Calculated properties

Sc6SbSe5 (space group C2/m, No. 12) was studied in PET-OMat-S (machine-learned potential), where its lowest optical-branch frequency at the BZ center (negative for an imaginary mode) equals 73.24 cm^-1.
A (0 1 0) slab of lanthanum oxide (LaO2) (space group C2/m, No. 12) (6.1 Å film) was studied in DFT-LDA, where its calculated minimum direct energy gap equals 2.091 eV.